DFT results

coherently strained Ti on Mg(0001) | PBEsol (remark: the same calculation in r2SCAN+rVV10 missed its lab check on wetting; a layer relaxed to another structure in this method) | energy per atom to add ML 3, referenced to strain-free bulk metal 0.29 eV
coherently strained Ni on Au(110) | rev-vdW-DF2 (remark: the same calculation in r2SCAN+rVV10 missed its lab check on wetting; two layers have merged into one denser, buckled layer) | energy per atom to add ML 3, referenced to strain-free bulk metal -0.11 eV
coherently strained Ag on Pt(110) | r2SCAN+rVV10 (remark: this method missed its lab check on wetting; the program warned about an electronic state; the slab's magnetism may be an artefact) | energy per atom to add ML 3, referenced to strain-free bulk metal -0.05 eV
pseudomorphic Pt on clean ZrN(100) | PBEsol (remark: the same calculation in r2SCAN+rVV10 missed its lab check on wetting) | energy per atom to add ML 3, referenced to strain-free bulk metal -0.03 eV
coherently strained Rh on Ni(110) | RPBE (remark: the same calculation in r2SCAN+rVV10 missed its lab check on wetting; the program warned about an electronic state) | energy per atom to add ML 3, referenced to strain-free bulk metal 0.26 eV
coherently strained Os on Al(110) | PBEsol (remark: the same calculation in r2SCAN+rVV10 missed its lab check on wetting; the first layer mixes with or tears the substrate; a form with a torn or sheared substrate is lower) | energy per atom to add ML 3, referenced to strain-free bulk metal 0.48 eV | energy to add 2 monolayers together from the unstrained bulk metal, per cell with one atom in each 1.51 eV
coherently strained Ir on Al(110) | r2SCAN+rVV10 (remark: this method missed its lab check on wetting; the first layer mixes with or tears the substrate; a form with a torn or sheared substrate is lower) | energy per atom to add ML 3, referenced to strain-free bulk metal -0.17 eV | energy to add 2 monolayers together from the unstrained bulk metal, per cell with one atom in each 0.40 eV
coherently strained Al on Au(110) | RPBE (remark: the same calculation in r2SCAN+rVV10 missed its lab check on wetting) | energy per atom to add ML 3, referenced to strain-free bulk metal -0.18 eV | energy to add 2 monolayers together from the unstrained bulk metal, per cell with one atom in each -0.36 eV